Simulation summary

[RPBE//r²SCAN+rVV10] initially bare Au(111), after adsorbing 4.6 O per nm², removal of one surface atom as AuO(g), 0.87 nm² cell (remark: not checked against measurements; a rebuilt layer, which a real surface needn't reach; an upper bound): removal energy (at the easiest site found, with any ligands taken from the surface) = 2.50 eV
[rev-vdW-DF2//r²SCAN+rVV10] tetragonal SrTiO3(001) (TiO2 termination), clean at the outset, after O→Cl exchange of 5.0 O per nm² with 2 Cl per O removed, removal of one surface atom as SrCl2(g), 1.21 nm² cell (remark: not checked against measurements; a rebuilt layer, which a real surface needn't reach; an upper bound): removal energy (at the easiest site found, with any ligands taken from the surface) = 4.95 eV
[rev-vdW-DF2//r²SCAN+rVV10] diamond(111), with one H on each top C atom, after replacing 13.7 H per nm² by F, removal of one surface atom as CF(g), 0.88 nm² cell (remark: not checked against measurements; an upper bound): removal energy (at the easiest site found, with any ligands taken from the surface) = 9.23 eV
[RPBE//r²SCAN+rVV10] H-passivated Ge(111) slab, one H per top Ge atom, with 3.2 HCl per square nanometre adsorbed on it, removal of one surface atom as GeCl4(g), 1.25 nm² cell (remark: not checked against measurements; a rebuilt layer, which a real surface needn't reach; an upper bound): removal energy (at the easiest site found, with any ligands taken from the surface) = 1.85 eV
[HSE06//r²SCAN+rVV10] initially adsorbate-free monoclinic WO3(001) after uptake of 2.8 HBr per nm², removal of one surface atom as WO2Br2(g), 1.08 nm² cell (remark: not checked against measurements; an upper bound): removal energy (at the easiest site found, with any ligands taken from the surface) = 2.53 eV
[r²SCAN+rVV10] Si(100)-p(2×2) + 3.4 I/nm², adsorbed on the bare buckled-dimer surface, removal of one surface atom as SiI2(g), 1.18 nm² cell (remark: not checked against measurements; an upper bound): removal energy (at the easiest site found, with any ligands taken from the surface) = 5.77 eV
[rev-vdW-DF2//r²SCAN+rVV10] C54-type TiSi2(001), clean and reconstructed, after F adsorption at 3.8 nm⁻², removal of one surface atom as TiF(g), 1.57 nm² cell (remark: not checked against measurements; a rebuilt layer, which a real surface needn't reach; an upper bound): removal energy (at the easiest site found, with any ligands taken from the surface) = 5.90 eV
[rev-vdW-DF2//r²SCAN+rVV10] F-covered Rh(100) at a coverage of 13.9 F atoms/nm², starting from the clean surface, removal of one surface atom as Rh(g), 1.15 nm² cell (remark: not checked against measurements; an upper bound): removal energy (at the easiest site found, with any ligands taken from the surface) = 6.49 eV
[r²SCAN+rVV10] fluorinated MgO(111) (13.1 bridging F nm⁻²) with 2.2 HF nm⁻² adsorbed, removal of one surface atom as H2O(g), 0.92 nm² cell (remark: not checked against measurements; an upper bound): removal energy (at the easiest site found, with any ligands taken from the surface) = 3.93 eV
[r²SCAN+rVV10] O-covered Pd(111) at a coverage of 15.3 O atoms/nm², starting from the clean surface, removal of one surface atom as PdO(g), 0.79 nm² cell (remark: not checked against measurements; a rebuilt layer, which a real surface needn't reach; an upper bound; its electronic state is in doubt; r2SCAN+rVV10's magnetism here may be an artefact): removal energy (at the easiest site found, with any ligands taken from the surface) = 5.62 eV
[r²SCAN+rVV10] GaN(0001), with NH2 on three in four of the top Ga atoms and NH3 on the rest, after replacing 5.7 NH2 per nm² by Br, removal of one surface atom as GaBr3(g), 1.05 nm² cell (remark: not checked against measurements; a rebuilt layer, which a real surface needn't reach; an upper bound; the polar slab has an unscreened field): removal energy (at the easiest site found, with any ligands taken from the surface) = 4.82 eV